The reaction O-SiMe2(NMe2)* + O3 → O-SiMe2(NMeCH2-OOOH)* (oxidant's insertion; following O-H* + SiMe2(NMe2)2 → O-SiMe2(NMe2)* + HNMe2; the grafted Si is bonded to one O of the surface) on α-cristobalite SiO2(101) surface with a single-silanol density of 4.9 nm⁻² (cell cross-section 1.63 nm² parallel to the surface) was studied in r2SCAN+rVV10, where its formed C-O bond length in the final state (FS) equals 1.50 Å and its formed H-O bond length in the final state (FS) equals 0.97 Å.
Within r2SCAN+rVV10, the reaction butanal → butanal* (bound by its C and its O) on a-TiO2 with a surface OH coverage of 4.1 per nm² (cell footprint 1.46 nm²) (remark: one patch of a glass that a learned potential made) is found to have a final-state (FS) bond length of the new C–O bond of 1.55 Å and a final-state (FS) bond length of the new O–Ti bond of 1.88 Å.